Simulation summary

Crystal	Symmetry	Case	Functional	Remark	Result
monoclinic hafnium(IV) oxide	P21/c, #14	oxygen self-interstitial (O_i), C1-symmetric defect with net charge -2	RPBE at r2SCAN's lattice	-	interatomic distance d_O–Hf from the defect O, averaged over 2 adjacent Hf atoms 2.096 Å
gas-phase ion-pair formation e⁻ + GaMe(Me-amd) → Ga(Me-amd)⁺ + CH3⁻ + e⁻	-	Me-amd: N,N'-dimethylacetamidinato	PBE0-D3(BJ)//ωB97X-D3(BJ)	not checked against measurements	E_th (thermochemical, 0 K) 8.59 eV
B_i at the t-WSi2(110)/3C-SiC(111) CSL interface (Si-terminated SiC)	-	interfacial solute density of one atom per 0.71 nm², 4:9 surface cells in coincidence at 0.2°, SiC side strained by -1.7% and -2.5%	DFT (r2SCAN)	not checked against measurements; an idealized interface, with no sites tried inside the SiC	free-surface segregation energy from an interstitial site in bulk WSi2 (negative if bound), solute on the WSi2 fracture surface -2.82 eV
amorphous SiO2 surface with an OH density of 4.1 nm⁻²	-	inhibitor layer of methoxytrimethylsilane (bound by SiMe3(OMe) + H* → SiC3H9* + CH4O), in-plane cell area 1.45 nm²	r2SCAN+rVV10	this method missed its lab check on layers' densities and losses; one patch of a glass that a learned potential made; the slab has a lower form; this layer may not form	stepwise reaction energy per added molecule for a coverage increase from 0 to 0.7 molecules/nm² -0.49 eV; stepwise reaction energy per added molecule for a coverage increase from 0.7 to 1.4 molecules/nm² -0.47 eV; stepwise reaction energy per added molecule for a coverage increase from 1.4 to 2.1 molecules/nm² -0.24 eV; stepwise reaction energy per added molecule for a coverage increase from 2.1 to 2.8 molecules/nm² -0.09 eV; stepwise reaction energy per added molecule for a coverage increase from 2.8 to 3.4 molecules/nm² 0.27 eV
W (110), bare	-	reaction [C2H5O]* + Hf(NMe2)4 → NMe2* + [C2H5O]Hf(NMe2)3 (Hf(NMe2)4 = tetrakis(dimethylamido)hafnium) at a full inhibitor layer of ethanol (bound by EtOH → C2H5O* + ½ H2; 6.7 per nm²), less one molecule per cell,, 1.48 nm² supercell, gas pressure 10 Pa	transition-state theory on r2SCAN+rVV10	not checked against measurements; from a constrained structure, not a true saddle; the final products' energy is unknown; the reference layer relaxed to a lower form; with estimated vibrations	lg(r_net / s⁻¹) per site, competing pathways excluded, T = 150 °C -36.6; lg(r_net / s⁻¹) per site, competing pathways excluded, T = 250 °C -30.9; lg(r_net / s⁻¹) per site, competing pathways excluded, T = 350 °C -27.0
Ge at the coincidence interface of Cu(111) with β-Si3N4(0001)	-	one solute atom per 0.50 nm², matched at 9:1 surface cells, rotated by 0°, Si3N4 strained by -0.3% and -0.3%	RPBE	not checked against measurements; an idealized interface, with no sites tried inside the Si3N4	lowest segregation energy, referenced to a substitutional site in bulk Cu (negative values favour segregation) -0.29 eV
gas-phase dissociative ionization e⁻ + Ru(acac)2(CO)2 → Ru(acac)(CO)2⁺ + acac + 2 e⁻	-	acac: acetylacetonato	ωB97M-V//ωB97X-D3(BJ)	not checked against measurements	E_th (thermochemical, 0 K) 10.68 eV
dissociative electron attachment to gas-phase SiH2BrI yielding H⁻ and SiHBrI	-	-	ωB97M-V//ωB97X-D3(BJ)	not checked against measurements	E_th (thermochemical, 0 K) 3.00 eV
reaction Ru(C2H5)Cp(CO)2* → Ru(C2H4)Cp(CO)2* + H* on Ru(0001) precovered with 10.1 O per nm²	-	slab cell with a surface area of 1.59 nm²	RPBE//rev-vdW-DF2	the reactant is unbound in this method, so this means little; the top lies below the separated reactants or products	activation energy (E_a) relative to the adsorbed reactant state -0.84 eV
cubic TiN (titanium(III) nitride)	Fm-3m, #225	under uniaxial tension along [110], all other stress components relaxed	DFT (r2SCAN)	past the first instability in r2SCAN	min. Ti-N distance at max. stress (neighbors defined at zero strain) 1.98 Å; longest Ti-N distance at maximum stress among pairs that are neighbours in the undeformed lattice 2.47 Å
reaction Mo(acac)* + O* → Mo(CH3C(O)CHC(CH2)O)* + OH* on Mo(111)	-	acac: acetylacetonate	harmonic transition-state theory on RPBE//rev-vdW-DF2	-	log10 of the forward rate coefficient in s⁻¹ per surface site at 200 °C, for unit coverages of the reactants 6.1; log10 of the forward rate coefficient in s⁻¹ per surface site at 300 °C, for unit coverages of the reactants 7.1; log10 of the forward rate coefficient in s⁻¹ per surface site at 400 °C, for unit coverages of the reactants 7.9; base-10 logarithm of the per-site reverse rate constant in s⁻¹ at 300 °C and unit coverages 7.3
amorphous indium gallium zinc oxide with an atomic ratio of In:Ga:Zn = 4:2:3	-	O vacancy (charge +1; the missing O was bonded to 1 In, 1 Ga and 2 Zn; nearest metals Ga at 1.7 Å, Zn at 2.1 Å, Zn at 2.2 Å, In at 2.4 Å and Zn at 3.5 Å)	LAK on r2SCAN geometries	not checked against measurements; a learned potential made the glass; this form is never the stable one in HSE06	rms width of the whole ESR spectrum from In, Ga and H hyperfine coupling 74.3 mT; overall ESR hyperfine broadening from In, Ga and H nuclei (standard deviation σ, single dominant nucleus excluded) 14.3 mT; participation ratio (PR) of the spin density as a fraction of a roughly 170-atom cell 0.044
Nb-substituted 2H-WS2 (P63/mmc, 2% of W replaced, N_Nb = 3.7×10²⁰ cm⁻³)	-	bulk layered material, ordered neutral dopants, lattice constants fixed at pristine r2SCAN+rVV10 values, SOC neglected	r2SCAN on r2SCAN+rVV10 geometries	not checked against measurements	E_F depth below E_V (undoped host in the RBA, same hole density p) 0.268 eV; Fermi-level DOS of the undoped crystal in the rigid-band approximation (RBA) at the same hole density p 2.1e+21 per eV per cm³
isolated system of one neutral silicon atom and one neutral tantalum atom	-	lowest state identified, spin-unrestricted SCF	scalar-relativistic ωB97M-V	unlike r2SCAN's	net number of unpaired electrons at 1 Å 1; net number of unpaired electrons at 1.4 Å 1; net number of unpaired electrons at 1.5 Å 1; net number of unpaired electrons at 1.6 Å 1; net number of unpaired electrons at 1.8 Å 1; net number of unpaired electrons at 2.2 Å 1
Cu (111), bare	-	RuO4 adsorbed on a full inhibitor layer of butanoic acid (bound by nPrCOOH → C4H7O2* + ½ H2; 6.1 per nm²), 1.48 nm² supercell, gas pressure 10 Pa	transition-state theory on rev-vdW-DF2//r2SCAN+rVV10	not checked against measurements; it binds more strongly between the inhibitors; the adsorbed precursor is ionized, so this holds only at about one per cell; with estimated vibrations	log10(equilibrium coverage) of the molecularly adsorbed species at 250 °C, as a fraction of sites and with reactions neglected -6.9
trimethylindium (TMI) on pristine InP(110)	-	coverage 0.68 per nm², reacted: split into InC2H6 (on In and P) and CH3 (on P), 1 In-C bond opened	r2SCAN+rVV10	this method missed its lab check; other products may be lower	energy of reactive adsorption from the gas phase, negative for exothermic adsorption -1.92 eV